Calculated properties

ωB97M-V//r2SCAN+rVV10 run on InCl₃ on clean Ge(100)-p(2×2) with buckled dimers, coverage 0.78 per nm², reacted: split into In (unbound) and 3 × Cl (on Ge), 3 In-Cl bonds opened (remark: the same calculation in r2SCAN+rVV10 missed its lab check; counts from the monomer, though the vapour can be largely dimers; other products may be lower) finished: E_ads for reactive adsorption from the gas phase (negative if exothermic) = -3.26 eV
vdW-DF2 run on SiBr4 adsorbed on bare Co(0001), coverage 1.19 per nm², reacted: split into SiBr (on Co) and 3 × Br (on Co), 3 Br-Si bonds opened (remark: the same calculation in r2SCAN+rVV10 missed its lab check; other products may be lower) finished: E_ads for reactive adsorption from the gas phase (negative if exothermic) = -2.84 eV
rev-vdW-DF2//r2SCAN+rVV10 run on H₂S on wurtzite-type ZnO(101̄0) bearing 3.0 singly coordinated OH, 3.0 bridging OH and 3.0 molecular H₂O per nm², coverage 0.75 per nm², reacted: split into SH (on Zn) and H (on O), 1 S-H bond opened (remark: not checked against measurements; other products may be lower) finished: E_ads for reactive adsorption from the gas phase (negative if exothermic) = -0.53 eV
r2SCAN+rVV10 run on HF on hydroxylated monoclinic ZrO₂(001) with 7.5 bridging OH per nm², coverage 0.93 per nm², reacted: split into F (on Zr) and H (on O), 1 F-H bond opened (remark: not checked against measurements; other products may be lower) finished: E_ads for reactive adsorption from the gas phase (negative if exothermic) = -1.56 eV